r2SCAN meta-GGA gives Sr2RuH6 (Fm-3m) (window: 1600 2800) a wavenumber of the most intense Raman band in the 1600–2800 cm⁻¹ region of 1786 cm-1, a Raman efficiency of the most intense line between 1600 and 2800 cm⁻¹ of 323.9 10⁻⁹ per cm and steradian, a total Raman scattering efficiency in the 1600–2800 cm⁻¹ range (excluding LO modes) of 325.6 10⁻⁹ per cm and steradian, an integrated intensity of the strongest Raman peak between 1600 and 2800 cm⁻¹ relative to the total above 50 cm⁻¹ (LO modes excluded) of 30 % and a frequency of the highest optical mode at q = 0 neglecting LO–TO splitting of 1786 cm-1.